First-principles data

a 3-layer stack of H-MoTe2 in AbA CaC AcA stacking, sites lettered from the bottom, anions in capitals by rev-vdW-DF2 with spin-orbit coupling (remark: not checked against measurements) → valence band maximum relative to the vacuum above (at K) -4.897 eV, share of the valence band maximum on layer 1 from the bottom 98 %, share of the valence band maximum on layer 2 from the bottom 2 %, share of the valence band maximum on layer 3 from the bottom 0.00 %, conduction band minimum relative to the vacuum above (at 0.60 of the way from Γ to K) -4.103 eV, share of the conduction band minimum on layer 1 from the bottom 16 %
gas-phase reaction ZnCl(NHEt) → ZnCl(NH2) + C2H4 by ωB97M-V//PBE0-D3(BJ) (remark: not checked against measurements) → reaction enthalpy at 298 K 60.6 kJ/mol, Gibbs energy of reaction at 298 K and 1 bar 17 kJ/mol, Gibbs energy of reaction at 500 K and 1 bar -15 kJ/mol, Gibbs energy of reaction at 700 K and 1 bar -46 kJ/mol
polar orthorhombic (Pca21) HfO2 with Sc on 6.25% of the cation sites and compensating vacancies on 1.56% of the O sites, (111) film at -2% biaxial strain, one quasi-random Hf30Sc2O63 cell, single domain, axis 1 the long one and 3 along the polarization as counted from fluorite by DFT-LDA (remark: not checked against measurements) → elastic constant C11 453 GPa, elastic constant C22 420 GPa, elastic constant C33 408 GPa, elastic constant C23 151 GPa, elastic constant C13 158 GPa, elastic constant C12 198 GPa
dissociation of adsorbed Mo(CH₂CCH₂) into Mo* and CH₂CCH₂* on Mo(111) by RPBE//rev-vdW-DF2 (remark: this method puts whole depositions too far uphill) → reaction energy (each species adsorbed separately) 0.24 eV
isolated B⁰–Xe⁰ atom pair, lowest electronic state found, head-on collision, by centre-of-mass energy by scalar-relativistic LDA (remark: not checked against measurements) → distance of closest approach (at 1 eV) 1.984 Å, distance of closest approach (at 3 eV) 1.752 Å, distance of closest approach (at 10 eV) 1.466 Å, distance of closest approach (at 30 eV) 1.198 Å, distance of closest approach (at 100 eV) 0.889 Å, distance of closest approach (at 300 eV) 0.635 Å
clean (111) facet of Cu, reaction [C4H9S]* + HfCp(NMe2)3 → NMe2* + [C4H9S]Hf(C5H5)(NMe2)2* (HfCp(NMe2)3 = (cyclopentadienyl)tris(dimethylamido)hafnium) at a full inhibitor layer of diethyl sulfide (bound by Et2S → C4H9S* + ½ H2; 2.7 per nm²), less one molecule per cell,, 1.48 nm² cell by r2SCAN+rVV10 (remark: an unconfirmed saddle) → Bader charge of the reacting Cu atom at the transition state 0.22 e, Bader charge of the reacting S atom at the transition state -0.25 e, Bader charge of the reacting Hf atom at the transition state 2.29 e, Bader charge of the reacting N atom at the transition state -1.11 e
otherwise H-covered Si(001)-2×1 with rebonded SB steps, reaction Si3H8(g) → Si2H5* + SiH3* (dissociative adsorption) at the two atoms of the upper terrace's last dimer (bare Si and bare Si), 4.73 nm² cell by transition-state theory on HSE06-D3(BJ)//r2SCAN+rVV10 with a CCSD(T) cluster correction (remark: r2SCAN+rVV10 missed its lab check on barriers) → log10 of the rate of crossing the barrier in s⁻¹ (from the gas at 1 Torr, per free site, 400 °C) -1.7, log10 of the rate of crossing the barrier in s⁻¹ (from the gas at 1 Torr, per free site, 600 °C) -1.1, log10 of the rate of crossing the barrier in s⁻¹ (from the gas at 1 Torr, per free site, 800 °C) -0.7, log10 of the rate of crossing the barrier in s⁻¹ (from the gas at 1 Torr, per free site, 1000 °C) -0.4
reactant complex of the gas-phase reaction Al(CH3CH(CH3)O)(CH3)2 + Si(NH2)(OSiH3)3 → Al(NHSi(OSiH3)3)(CH3CH(CH3)O)(CH3) + CH4, singlet; second reactant: a molecular model of an amino group on oxide; surface modeled: silicon oxynitride by PW6B95-D3(BJ)//ωB97X-D3(BJ) (remark: not checked against measurements) → enthalpy at 298 K relative to the separated reactants -118.9 kJ/mol
Pb at the Σ7 (321)[-111] symmetric tilt grain boundary in fcc Al, substituting on the most compressed Al site, one solute atom per 1.19 nm² by r²SCAN (remark: this method missed its lab check) → segregation energy from a substitutional site in bulk Al (negative if bound) -0.24 eV
non-crystalline In–Ga–Zn oxide with [In]:[Ga]:[Zn] = 1:2:1, O atom (neighbours Zn at 1.91 Å (which has 4 O), Ga at 1.93 Å (4 O), Zn at 2.14 Å (5 O), In at 2.15 Å (6 O); 3.28 Å from the defect) at an O vacancy (charge +1; the missing O was bonded to 1 In, 1 Ga and 1 Zn; nearest metals Ga at 2.0 Å, Zn at 2.0 Å, In at 2.9 Å, Ga at 3.1 Å and Ga at 3.2 Å) by HSE06 on r2SCAN geometries (remark: a learned potential made the glass; this form is never the stable one in HSE06) → net s spin on the atom (in its PAW sphere) 0.003 electrons, net p spin on the atom (in its PAW sphere) 0.036 electrons
rearranged form of amorphous SiO2 with F, one impact of a neutral 25 eV Ar atom, incident along the normal, aimed at a point 0.1 Å from the middle of the widest gap between the top atoms, on a line that passes 1.84 Å from F 0.5 Å below the top and 1.56 Å from O 1.2 Å below the top, slab at 0 K by r2SCAN molecular dynamics (remark: the total energy wasn't well conserved; one trajectory, not a mean; a learned potential made the glass) → greatest recoil energy of any of the slab's O atoms 5.77 eV, greatest recoil energy of any of the slab's Si atoms 1.84 eV, greatest recoil energy of any of the slab's F atoms 1.29 eV
Si–O bond cleavage by H₃PO₄ in the low-k organosilicate cluster model Si(CH₃)(OH)₂-OSi(OH)₃ in aqueous solution, 3 further explicit waters, etchant at 1 mol/L, associative path by r2SCAN-D4/SMD//B3LYP-D4 (remark: this method missed its lab check; in ωB97M-V/SMD it lies below a neighboring minimum, so is no barrier from that side) → Gibbs energy of the first transition state relative to the separated reactants (Si-O forms, 25 °C) 67.2 kJ/mol
reaction Al(N(CH3)2)(CH3)* → Al(N(CH3)2)* + CH3* on W(110) by harmonic transition-state theory on RPBE//rev-vdW-DF2 → log10 of the forward rate constant in s⁻¹ (200 °C) 2.3, log10 of the forward rate constant in s⁻¹ (300 °C) 3.9, log10 of the forward rate constant in s⁻¹ (400 °C) 5.0, log10 of the backward rate constant in s⁻¹ (300 °C, per site at unit coverages) 6.1
hexagonal lithium carbide (LiC₆) (P6/mmm) by RPBE (remark: not checked against measurements) → squared Drude plasma energy (along a) 43.7 eV², squared Drude plasma energy (along c) 4.79 eV²
isolated Cu⁰–Ta⁰ atom pair, lowest electronic state found, head-on collision, by centre-of-mass energy by scalar-relativistic ωB97M-V (remark: not checked against measurements) → distance of closest approach (at 300 eV) 0.857 Å, distance of closest approach (at 1000 eV) 0.648 Å, distance of closest approach (at 3000 eV) 0.4737 Å
gas-phase dissociation Mo(NtBu)2(NH2)⁺ → Mo(NtBu)(NH2)⁺ + NtBu by ωB97M-V//ωB97X-D3(BJ) (remark: not checked against measurements) → dissociation energy at 0 K 4.51 eV